1. Ge1 K2 S2 Te1 in C2/m: r2SCAN+rVV10 shifted to the HSE06 gap static refractive index n(0) 2.13, high-frequency dielectric constant ε∞ 4.52, n at 589 nm 2.26, birefringence in the long-wavelength limit 0.321, optical birefringence at 589 nm 0.440, threshold energy for direct absorption of 1 per micrometer 2.80 eV
2. Ba6AuP3 in P21/m: r2SCAN shifted to the HSE06 gap+SOC static refractive index n(0) 4.71, high-frequency dielectric constant ε∞ 22.2, n at 589 nm 3.04, birefringence in the long-wavelength limit 1.845, optical birefringence at 589 nm 0.591, threshold energy for direct absorption of 1 per micrometer 0.34 eV
3. C14H12ClN5 in P-1: r2SCAN+rVV10 shifted to the HSE06 gap static refractive index n(0) 1.81, high-frequency dielectric constant ε∞ 3.28, n at 589 nm 1.87, birefringence in the long-wavelength limit 0.171, optical birefringence at 589 nm 0.188, Abbe value 20
4. Na2 Np1 O6 Y1 in P2_1/c: r2SCAN shifted to the HSE06 gap+SOC static refractive index n(0) 2.02, high-frequency dielectric constant ε∞ 4.10, n at 589 nm 2.10, birefringence in the long-wavelength limit 0.004, optical birefringence at 589 nm 0.003, Abbe value 15
5. Ag1 Al1 F6 Fr2 in Fm-3m: r2SCAN shifted to the HSE06 gap static refractive index n(0) 1.59, high-frequency dielectric constant ε∞ 2.53, n at 589 nm 1.60, Abbe value 80, threshold energy for direct absorption of 1 per micrometer 6.75 eV, calculated blueshift of the absorption onset from the bandgap 1.22 eV
6. Mg1 Mn2 O12 Si4 in C2: r2SCAN+U shifted to the HSE06 gap static refractive index n(0) 1.75, high-frequency dielectric constant ε∞ 3.08, n at 589 nm 1.79, birefringence in the long-wavelength limit 0.137, optical birefringence at 589 nm 0.162, Abbe value 29
7. Ba2 O6 Sc1 V1 in Fm-3m: r2SCAN shifted to the HSE06 gap static refractive index n(0) 2.35, high-frequency dielectric constant ε∞ 5.50, n at 589 nm 2.51, threshold energy for direct absorption of 1 per micrometer 3.00 eV, calculated blueshift of the absorption onset from the bandgap 0.30 eV, threshold energy for direct absorption of 10 per micrometer 3.20 eV
8. Co3 Cr3 O16 Sb2 in P1: r2SCAN+U shifted to the HSE06 gap static refractive index n(0) 2.43, high-frequency dielectric constant ε∞ 5.88, n at 589 nm 2.76, birefringence in the long-wavelength limit 0.374, optical birefringence at 589 nm 0.678, threshold energy for direct absorption of 1 per micrometer 2.19 eV